1. GdCu₂In intermetallic, (110)-oriented slab, about 9 Å thick, with Hf for the outermost Gd: DFT (r2SCAN) WF 4.45 eV